First-principles data

Sr2Fe4GeP3 (space group P4mm, no. 99) / r2SCAN meta-GGA / mass that the first step takes up as S: 2.8 %
HfCuGa (space group P63/mmc) / r2SCAN meta-GGA / mass that the first step takes up as S: 8.6 %
Fe5Co4Ge (space group C2/m, no. 12) / r2SCAN meta-GGA / mass that the first step takes up as S: 10.9 %
FeCo5Ga2 (space group I4/mmm, no. 139) / r2SCAN meta-GGA / mass that the first step takes up as S: 6.5 %
MoCoAs (space group Pnma, no. 62) / r2SCAN meta-GGA / mass that the first step takes up as S: 27.9 %
Ni7Si (space group Fm-3m, no. 225) / r2SCAN meta-GGA / mass that the first step takes up as S: 19.5 %
Fe3GaSi2 (space group P6/mmm) / r2SCAN meta-GGA / mass that the first step takes up as S: 10.9 %